Computed values

* tetragonal Gd2Au2Sn (P4/mbm, no. 127), (110) slab, top layer 2 Sn, then Gd: r2SCAN workfunction 4.4 eV
* trigonal HfCu2P2 (P-3m1, no. 164), (10-12) slab, top layer P, then Cu: r2SCAN workfunction 4.4 eV
* orthorhombic Eu2AuGe3 (Fmmm, no. 69), (111) slab, top layer AuGe, then 2 Eu: r2SCAN workfunction 3.5 eV
* tetragonal CaY4Ag5 (P4/mmm, no. 123), (100) slab, top layer 2 Ag (out of 5 Ag), then CaY4: r2SCAN workfunction 3.7 eV
* monoclinic Ca2Ag3Au (Cm, no. 8), (001) slab, top layer Ag, then CaAu: r2SCAN workfunction 3.6 eV
* cubic CaPd4Ag (F-43m, no. 216), (111) slab, top layer Ag, then Pd: r2SCAN workfunction 4.2 eV
* trigonal Ni2RhTe6 (P-31m, no. 162), (10-12) slab, top layer half a plane of Te, then half a plane of Te, Ni, half a plane of Te and Rh: r²SCAN+rVV10 workfunction 4.8 eV
* hexagonal ZrRu6P4 (P-6m2, no. 187), (20-21) slab, top layer P, then Ru: r2SCAN workfunction 4.6 eV
* tetragonal Ti5GeSb2 (I4/mcm, no. 140), (101) slab, top layer Ti, then Sb: r2SCAN workfunction 3.9 eV
* hexagonal Pd2Ge (P-62m), (0001) surface, ending in Pd3Ge2 over Pd3Ge: r2SCAN workfunction 4.5 eV
* TaNbMn2 (P4/mmm), (102) surface, ending in TaNbMn2 over TaNbMn2: r2SCAN workfunction 4.6 eV
* hexagonal ScMnGe (P-62m, no. 189), (10-10) slab, top layer Sc, then Ge: r2SCAN workfunction 3.5 eV
* hexagonal Sc2In (P63/mmc, no. 194), (0001) slab, top layer ScIn, then Sc: r2SCAN workfunction 3.9 eV
* Ni3CdN (Pm-3m), (100) surface, ending in Ni2N over NiCd: r2SCAN workfunction 5.0 eV
* monoclinic La3Y2ScTe6 (C2/m, no. 12), (001) slab, top layer half a plane of Sc, then Te: r²SCAN+rVV10 workfunction 3.3 eV
* hexagonal LaNiZn (P-62m, no. 189), (10-10) slab, top layer half a plane of Zn, then LaNiZn: r2SCAN workfunction 3.2 eV
* Ru2Ge3 (P-4c2), (001) surface, ending in half a plane of Ru over 2 Ge: r2SCAN workfunction 4.4 eV
* C40 TaSi2 (P6222, no. 180), (10-11) slab, top layer half a plane of Si, then Si: r2SCAN workfunction 4.7 eV; vs experiment: TaSi2 (P6222): work function 4.71 eV (298 K)
* tetragonal Fe2Rh4ZnGa (P4/mmm, no. 123), (100) slab, top layer FeRh2Ga, then FeRh2Zn: r2SCAN workfunction 4.7 eV
* cubic Co21Ge2B6 (Fm-3m, no. 225), (111) slab, top layer Ge, then 3 B: r2SCAN workfunction 5.2 eV
* triclinic CdSnGeAsP (P1, no. 1), (010) slab, top layer Cd, then As: r2SCAN workfunction 4.1 eV
* cubic BaScO3 (Pm-3m, no. 221), (100) slab, top layer BaO, then ScO2: r2SCAN workfunction 4.2 eV
* TaMo5 (C2/m), (001) surface, ending in Mo over Mo, Mo, Mo and Ta: r2SCAN workfunction 3.9 eV
* hexagonal Mn5Si3 (P63/mcm, no. 193), (10-11) slab, top layer 2 Mn, then MnSi: r2SCAN workfunction 3.9 eV